- ZnTe (space group F-43m) doped with 5.6×10²⁰ cm⁻³ Br occupying 3.12% of the Te sublattice, neutral dopants periodically arranged on sites of -43m symmetry, undoped lattice constants from r2SCAN+rVV10: r²SCAN (remark: not checked against measurements) average distance from Br to its nearest neighbors 2.714 angstrom, magnitude of the Br off-centring from the lattice site 0.00 angstrom, ⟨d_NN⟩ of the replaced atom in the pure host 2.633 angstrom
- reaction Rh(EtCp)(cod)* → Rh(EtCp)* + cod* on Rh(211) precovered with 7.9 NH per nm², 1.78 nm² cell, cod: 1,5-cyclooctadiene: harmonic transition-state theory on optB88-vdW//rev-vdW-DF2 (remark: the same calculation in rev-vdW-DF2 missed its lab check on clean surfaces' barriers; DFT didn't follow the whole path; may be too fast, as any rise to the separated fragments isn't counted) log10 k_f(200 °C) in s⁻¹ -4.8, log10 k_f(300 °C) in s⁻¹ -1.6, log10 k_f(400 °C) in s⁻¹ 0.7, log10 of the probability of reaction per impinging gas molecule at 300 °C, provided the layer does not block it -10.1
- TiN (Fm-3m), ordered alloy with Si on 1 of 8 Ti sites, neutral Ti7SiN8 cell of symmetry Fm-3m, in tension along [100], other stresses relaxed: r²SCAN (remark: past the peak, where the crystal may have given way) true stress at 14.1% elongation 27.2 GPa
- rutile (TiO2), substitutional Mg impurity at the Ti site next to an interstitial H atom, charge 0, spin 1/2, about C1 symmetry, nucleus: O with 1 Mg at 2.09 Å and 2 Ti at 2.09 Å, with the most spin: PBEsol on HSE06 geometries (remark: this charge is never the stable one) ¹⁷O isotropic hyperfine coupling constant -21.0 MHz, anisotropic ¹⁷O hyperfine coupling constant b (A∥ = a + 2b) -83.0 MHz, ¹⁷O quadrupole coupling constant -8.40 MHz, N↑ − N↓ in the atom's Voronoi cell 0.581 electrons
- m-ZrO2 (-111) slab in vacuum (P21/c, 6 cation layers), bare, Nb_Zr (1) and N_O (1) per 44 Å² cell, both in the first subsurface cation layer: r2SCAN+rVV10 (remark: not checked against measurements) mean Nb ECoN 6.7, average Nb–ligand distance in the first coordination shell 2.069 angstrom, mean Nb Bader charge 2.80 e, average cation coordination of N 4, average N–ligand distance in the first coordination shell 2.140 angstrom, mean N Bader charge -1.59 e
- Sn:MgZnO2 (Pmc2₁) at [Sn] = 6.6×10²⁰ cm⁻³, i.e. 3.12% of the Zn sites, periodically doped ordered alloy, neutral impurities, r2SCAN cell parameters from before doping, excluding SOC: LAK on r2SCAN geometries (remark: not checked against measurements) doping-induced valence band edge shift (aligned at the host cores) -0.014 eV, Bloch spectral weight of the VB edge 95 %, Sn character at the top of the valence band 0.0 %
- short-circuited Pt/PbTiO3/Pt heterostructure (tetragonal P4mm film, all layers (001)-oriented), 17 cation planes, PbO-terminated, fcc Pt strained to the film, abrupt single-domain model, Ba in place of all the outermost cations at the top interface, polarized away from the top interface: PBEsol on r2SCAN+rVV10 geometries (remark: not checked against measurements) electric field in the film perpendicular to the interfaces (positive in the polarisation direction) -1.5 MV/cm
- In-Zn-O in the amorphous phase (In:Zn at. ratio 1:5), Zn atom (neighbours O at 1.94, 1.97, 1.97 and 1.99 Å; nearest metal Zn at 2.76 Å; 2.33 Å from the defect) at interstitial H (charge +1; as a hydroxyl; nearest metals Zn at 2.3 Å, Zn at 2.3 Å, Zn at 2.6 Å, Zn at 2.6 Å and Zn at 2.7 Å): LAK on r2SCAN geometries (remark: such values missed their lab check; a learned potential made the glass) ⁶⁷Zn C_Q 13.6 MHz, quadrupolar asymmetry parameter η_Q 0.64
- HfF4(100) with one added HfF4 unit, ligand transfer F* + BCl3 → Cl* + BFCl2, which hands Cl to the added Hf atom (originally bonded to 6 F), cell area 1.52 nm²: HSE06-D3(BJ)//r2SCAN+rVV10 (remark: not checked against measurements) energy of the most strongly bound state found relative to the separated reactants -1.12 eV, ΔE (most strongly bound state found → separated products) 0.76 eV
- elementary step TiI4* → TiI3* + I* at the Si/Ti-terminated (0001) surface of Ti5Si3: rev-vdW-DF2 (remark: this method missed its lab check; the program warned about an electronic state; it probably has a faster way to split; no saddle, as the path falls straight to the products; further bonds break past the saddle; the top lies below the separated reactants or products) proposed-path barrier height above the adsorbed initial state -0.06 eV, peak energy of the proposed reaction pathway with respect to the gaseous reactant -3.69 eV
- amorphous InGaZnO4 (cooled at 270 K/ps), O atom (of those within 4 Å) whose 1s level changes most at an O vacancy (charge 0): r2SCAN with half a core hole (remark: such values missed their lab check; a learned potential made the glass; some sites may ionize in a larger cell; some sites aren't minima in HSE06; some sites include a lasting rearrangement of the glass) O K-edge onset shift relative to the same atom without the defect, averaged over the 3 sites bonded to 2 In and 2 Zn -0.42 eV, site-matched ΔE_0 of the O K edge onset relative to the pristine host, averaged over 4 sites bonded to 3 In -0.40 eV, edge-onset shift of the O K-edge X-ray absorption, same atom with versus without the defect, mean over 3 sites bonded to 1 In, 1 Ga and 1 Zn -0.49 eV, O K-edge XAS center-of-mass shift vs. the same atom with no defect (avg. of 32 sites) -0.13 eV, shift in the centre of gravity of the O K-edge absorption with respect to the same atom in the absence of the defect, minimum across 32 sites -0.58 eV, shift of the intensity-weighted mean energy of the oxygen K-edge absorption from the same atom's defect-free value, maximum over 32 sites 0.32 eV
- gas-phase Al(N(CH3)2)3 + NH2 -> Al(CH3NCH2)(N(CH3)2)2 + NH3: transition-state theory with Eckart tunneling on PW6B95-D3(BJ)//ωB97X-D3(BJ) (remark: in ωB97M-V at 300 °C it's limited by collisions, so only an upper bound; overstated, as the saddle lies below the reactants) log10 of the bimolecular rate constant in cm³/(molecule·s) at 100 °C (high-pressure limit) -9.2, log10 of the bimolecular rate constant in cm³/(molecule·s) at 200 °C (high-pressure limit) -9.2, log10 of the bimolecular rate constant in cm³/(molecule·s) at 300 °C (high-pressure limit) -9.1, log10 of the bimolecular rate constant in cm³/(molecule·s) at 400 °C (high-pressure limit) -9.1
- amorphous mixed oxide of indium, gallium and zinc in the atomic proportions 3:2:1, O atom (of a hydroxyl; neighbours Ga at 2.05 Å (which has 6 O), In at 2.26 Å (5 O), In at 2.54 Å (5 O); H at 0.984 Å; 0.98 Å from the defect) at interstitial H (charge +1; as a hydroxyl; nearest metals Ga at 2.4 Å, In at 2.6 Å, Zn at 2.6 Å, Ga at 2.8 Å and In at 3.1 Å), broadened by 1 eV, energy scale aligned to the experimental peak of ZnO: r2SCAN with a full core hole (remark: not checked against measurements; a learned potential made the glass) O K-edge absorption intensity at the top of peak 1 of 3 (as a cross section) 1.08 Mb, oxygen K-edge photoabsorption cross section at peak 2 of 3 1.06 Mb, peak absorption cross section σ_peak at the oxygen K edge (3rd peak out of 3) 0.98 Mb
- magnesium zinc oxide MgZnO2 (Pmc2_1), substitutional Mo impurity at the Mg site, chemically ordered alloy: r2SCAN with HSE06 band edges (remark: less sure for a partly filled d or f shell; an unsure finite-size correction; the host's gap may be too narrow) (3+/4+) level relative to the valence band maximum 0.73 eV, (3+/4+) level's depth below the conduction band minimum 3.13 eV, (2+/3+) level relative to the valence band maximum 1.32 eV, (2+/3+) level's depth below the conduction band minimum 2.55 eV
- α-cristobalite SiO2(101) with 4.9 single silanols per nm², C atom (in C6H18ClGaSbSi2; bonded to 3 H and Si; one of 6 alike) of the adsorbed product of the step O-GaCl2* + Sb(SiMe3)3 → O-GaCl(Sb(SiMe3)2)* + SiMe3Cl (earlier: GaCl3 monomer binds at O-H and loses Cl as HCl), coverage 0.61 per nm²: r2SCAN+rVV10 (remark: the product may have lower forms) bonded C–H distance 1.09 angstrom, bonded C–Si distance 1.87 angstrom, z − z(top heavy atom of the adsorbate-free surface) 3.9 angstrom
- wurtzite GaN (P63mc), Zn on Ga's site next to Zn on Ga's site, charge 0, spin 1, about Cs symmetry, nucleus: Ga with 4 N at 1.92 to 1.96 Å, 3.83 Å from the atom with the most spin: HSE (remark: probably depends on the cell's size; the isotropic part lacks core polarization) smallest-magnitude principal value of the ⁶⁹Ga hyperfine tensor -37.0 MHz, middle principal value of A(⁶⁹Ga) by magnitude -39.1 MHz, largest-magnitude principal value of the ⁶⁹Ga hyperfine tensor -40.4 MHz